First-principles data

K2ZnS2 [Ibam, orthorhombic], face: (0 1 0), rich: S by r2SCAN+rVV10 → γ_(010) (most stable termination, S-rich limit) 0.30 J m-2